First-principles data

With DFT-PBEsol, we obtain for AgPtCu10 (I4/mmm) a heat of formation of 0.01 eV atom⁻¹.